Simulation summary

cadmium tin phosphide (100) on top of cubic copper(I) iodide (100), coincidence cell 2 | r2SCAN+rVV10 with dielectric-dependent hybrid r2SCAN band edges (remark: not checked against measurements) | hole barrier from the film into the substrate 0.41 eV | electron barrier from the substrate into the film -1.24 eV
strontium bismuth tantalate (100) on top of silver zinc tin sulfide (001) | r2SCAN+rVV10 with HSE06 band edges | hole barrier from the film into the substrate -2.63 eV | electron barrier from the substrate into the film -0.22 eV
magnesium germanium arsenide (110) on top of AlInP2(112) [zincblende (110)], coincidence cell 2 | r2SCAN+rVV10 (remark: not checked against measurements) | hole barrier from the film into the substrate 0.28 eV | electron barrier from the substrate into the film -0.31 eV
silica(110) (I-42d) on top of cadmium fluoride (111) | r2SCAN+rVV10 with HSE06 band edges | hole barrier from the film into the substrate 0.77 eV | electron barrier from the substrate into the film 3.37 eV
CaCd2As2(10-11) on top of gold(I) iodide (001) | r2SCAN+rVV10 with HSE06 band edges | hole barrier from the film into the substrate 1.25 eV | electron barrier from the substrate into the film 0.05 eV
CdZnTe2(001) [zincblende (100)] on top of Ba3TiS5(001) | r2SCAN+rVV10 with HSE06 band edges | hole barrier from the film into the substrate -0.33 eV | electron barrier from the substrate into the film -1.00 eV
AlInAs2(001) [zincblende (100)] on top of zinc tin phosphide (100), coincidence cell 3 | HSE06 hybrid DFT (remark: not checked against measurements) | hole barrier from the film into the substrate 0.17 eV | electron barrier from the substrate into the film -0.14 eV
F-43m SiC(110) on P41212 TeO2(101) | r2SCAN+rVV10 with HSE06 band edges | hole barrier from the film into the substrate 0.93 eV | electron barrier from the substrate into the film -0.98 eV
MgPSe3(0001) on top of niobium pentoxide (100) | r2SCAN+rVV10 with HSE06 band edges | hole barrier from the film into the substrate 2.01 eV | electron barrier from the substrate into the film 0.91 eV
P4/nmm WO3(001) on R-3m NaN3(01-12) | r2SCAN+rVV10 with HSE06 band edges | hole barrier from the film into the substrate -0.90 eV | electron barrier from the substrate into the film -4.47 eV
Fm-3m ZrO2(111) on P63/mmc WS2(0001) | r2SCAN+rVV10 with HSE06 band edges | hole barrier from the film into the substrate -2.23 eV | electron barrier from the substrate into the film 1.26 eV
I4/mcm KN3(100) on I41/a NbO2(100) | r2SCAN+rVV10 with HSE06 band edges | hole barrier from the film into the substrate -1.66 eV | electron barrier from the substrate into the film 2.34 eV
cadmium tin phosphide (100) on top of zinc tin phosphide (100), coincidence cell 2 | r2SCAN+rVV10 with HSE06 band edges (remark: not checked against measurements) | hole barrier from the film into the substrate -0.04 eV | electron barrier from the substrate into the film -0.56 eV
Ca3PN(110) on top of calcium fluoride (110) | r2SCAN+rVV10 with HSE06 band edges | hole barrier from the film into the substrate 6.94 eV | electron barrier from the substrate into the film -0.94 eV
magnesium silicon arsenide (110) on top of zinc tin phosphide (110) | r2SCAN+rVV10 with dielectric-dependent hybrid r2SCAN band edges (remark: this method missed its lab check) | hole barrier from the film into the substrate -0.33 eV | electron barrier from the substrate into the film -0.13 eV
barium chloride (100) on top of NaTmS2(0001) | r2SCAN+rVV10 with HSE06 band edges (remark: 4f levels left out) | hole barrier from the film into the substrate -2.70 eV | electron barrier from the substrate into the film 0.39 eV
copper aluminum disulfide (103) on top of copper gallium sulfide (103), coincidence cell 4 | HSE06 hybrid DFT (remark: not checked against measurements) | hole barrier from the film into the substrate -0.24 eV | electron barrier from the substrate into the film 0.70 eV
BaMg2P2(0001) on top of Bi2Se3O10(110) | r2SCAN+rVV10 with HSE06 band edges | hole barrier from the film into the substrate 3.01 eV
P4/nmm SrHBr(001) on P63/m Si3N4(10-10) | r2SCAN+rVV10 with HSE06 band edges | hole barrier from the film into the substrate -0.72 eV | electron barrier from the substrate into the film -1.74 eV
copper indium diselenide (110) on top of zinc germanium arsenide (110) | HSE06 hybrid DFT (remark: not checked against measurements) | hole barrier from the film into the substrate -0.32 eV | electron barrier from the substrate into the film -0.63 eV
P-4m2 AlInP2(100) [zincblende (110)] on P-4m2 AlGaAs2(100) [zincblende (110)] | r2SCAN+rVV10 with dielectric-dependent hybrid r2SCAN band edges (remark: not checked against measurements) | hole barrier from the film into the substrate -0.42 eV | electron barrier from the substrate into the film 0.10 eV
lanthanum yttrium oxide (100) on top of barium zirconate (110) | r2SCAN+rVV10 with HSE06 band edges | hole barrier from the film into the substrate 0.07 eV | electron barrier from the substrate into the film 1.75 eV
zinc tin phosphide (110) on top of Ga2AsP(112) [zincblende (110)], coincidence cell 3 | r2SCAN+rVV10 with HSE06 band edges (remark: not checked against measurements) | hole barrier from the film into the substrate -0.18 eV | electron barrier from the substrate into the film -0.22 eV
chromium nitride (100) on top of tin(IV) fluoride (001) | r2SCAN+rVV10 with HSE06 band edges | hole barrier from the film into the substrate 4.65 eV | electron barrier from the substrate into the film 0.73 eV
indium fluoride (0001) on top of nickel titanate (0001) | r2SCAN+rVV10 with HSE06 band edges | hole barrier from the film into the substrate -3.38 eV | electron barrier from the substrate into the film -1.10 eV
zirconium germanate (001) on top of chromia(10-11) | r2SCAN+rVV10 with HSE06 band edges | hole barrier from the film into the substrate -1.55 eV | electron barrier from the substrate into the film -0.28 eV
P-3m1 Ge2Sb2Te5(0001) on Pnma GeSe(001) | r2SCAN+rVV10 with HSE06 band edges | hole barrier from the film into the substrate 0.02 eV | electron barrier from the substrate into the film -0.98 eV
La3TaO7(110) on top of calcium fluoride (111) | r2SCAN+rVV10 with HSE06 band edges | hole barrier from the film into the substrate 3.97 eV | electron barrier from the substrate into the film -0.59 eV
P63/mmc AgCoO2(0001) on Pbcm PbO(100) | r2SCAN+rVV10 with HSE06 band edges | hole barrier from the film into the substrate 1.47 eV | electron barrier from the substrate into the film 1.37 eV
Fd-3m Lu2Sn2O7(110) on F-43m AlSb(110) | r2SCAN+rVV10 with HSE06 band edges | hole barrier from the film into the substrate -2.89 eV | electron barrier from the substrate into the film 0.01 eV
cadmium silicon arsenide (101) on top of cubic cadmium sulfide (110) | r2SCAN+rVV10 with HSE06 band edges | hole barrier from the film into the substrate 1.16 eV | electron barrier from the substrate into the film 0.50 eV
aluminum phosphide (110) on top of trigonal silicon nitride (10-10) | r2SCAN+rVV10 with HSE06 band edges | hole barrier from the film into the substrate 1.30 eV | electron barrier from the substrate into the film -2.58 eV